We ran r2SCAN+U on Ta2VO6 (P42/mnm) (temperature: 300) and found that its share of the heat-carrying phonons' scattering that is by four-phonon collisions at 300 K by the Boltzmann equation in r2SCAN+U is 11.1 % and its free path beyond which half of the heat is carried at 300 K by the Boltzmann equation in r2SCAN+U is 42.7 nm. When MgFeF4 (Cmmm) (temperature: 300) is calculated with r2SCAN+U, the share of the heat-carrying phonons' scattering that is by four-phonon collisions at 300 K by the Boltzmann equation in r2SCAN+U is 14.0 % and the free path beyond which half of the heat is carried at 300 K by the Boltzmann equation in r2SCAN+U is 14.0 nm. We ran r2SCAN+U on Fe2F7 (Imma) (temperature: 300) and found that its share of the heat-carrying phonons' scattering that is by four-phonon collisions at 300 K by the Boltzmann equation in r2SCAN+U is 32.0 % and its free path beyond which half of the heat is carried at 300 K by the Boltzmann equation in r2SCAN+U is 4.5 nm. We ran r2SCAN+U on ZnNiO2 (P4/mmm) (temperature: 300) and found that its share of the heat-carrying phonons' scattering that is by four-phonon collisions at 300 K by the Boltzmann equation in r2SCAN+U is 12.0 %, its free path beyond which half of the heat is carried at 300 K by the Boltzmann equation in r2SCAN+U is 214.4 nm and its rise in the lattice thermal conductivity in r2SCAN+U at 300 K with one isotope of each element is 1.9 %. When SmMoO3 (Pnma) (temperature: 300) is calculated with r2SCAN+U, the share of the heat-carrying phonons' scattering that is by four-phonon collisions at 300 K by the Boltzmann equation in r2SCAN+U is 15.0 % and the free path beyond which half of the heat is carried at 300 K by the Boltzmann equation in r2SCAN+U is 32.3 nm. We ran r2SCAN+U on Mg4NiO5 (I4/mmm) (temperature: 300) and found that its share of the heat-carrying phonons' scattering that is by four-phonon collisions at 300 K by the Boltzmann equation in r2SCAN+U is 6.0 %, its free path beyond which half of the heat is carried at 300 K by the Boltzmann equation in r2SCAN+U is 80.4 nm and its rise in the lattice thermal conductivity in r2SCAN+U at 300 K with one isotope of each element is 6.6 %. We ran r2SCAN+U on HgNiO2 (R-3m) (temperature: 300) and found that its share of the heat-carrying phonons' scattering that is by four-phonon collisions at 300 K by the Boltzmann equation in r2SCAN+U is 9.0 % and its free path beyond which half of the heat is carried at 300 K by the Boltzmann equation in r2SCAN+U is 62.5 nm. When Ag4NiCo2MnO8 (P2/m) (temperature: 300) is calculated with r2SCAN+U, the share of the heat-carrying phonons' scattering that is by four-phonon collisions at 300 K by the Boltzmann equation in r2SCAN+U is 14.6 % and the free path beyond which half of the heat is carried at 300 K by the Boltzmann equation in r2SCAN+U is 46.7 nm. When KPb2MgZnV3O12 (Ibca) is calculated with r2SCAN+U, the share of the heat-carrying phonons' scattering that is by four-phonon collisions at 300 K by the Boltzmann equation in r2SCAN+U is 14.9 %. When Ta2V4O9 (P-3c1) (temperature: 300, grain: 50) is calculated with r2SCAN+U, the share of the heat-carrying phonons' scattering that is by four-phonon collisions at 300 K by the Boltzmann equation in r2SCAN+U is 4.4 %, the free path beyond which half of the heat is carried at 300 K by the Boltzmann equation in r2SCAN+U is 137.0 nm and the share of the lattice thermal conductivity in r2SCAN+U at 300 K that is left in grains of 50 nm is 35 %. When bismuth nickel oxide (Pnma) (temperature: 300) is calculated with r2SCAN+U, the share of the heat-carrying phonons' scattering that is by four-phonon collisions at 300 K by the Boltzmann equation in r2SCAN+U is 6.3 % and the free path beyond which half of the heat is carried at 300 K by the Boltzmann equation in r2SCAN+U is 49.3 nm. We ran r2SCAN+U+rVV10 on V2Te2O7F2 (P-1) and found that its share of the heat-carrying phonons' scattering that is by four-phonon collisions at 300 K by the Boltzmann equation in r2SCAN+U is 27.0 % and its free path beyond which half of the heat is carried at 300 K by the Boltzmann equation in r2SCAN+U is 9.3 nm.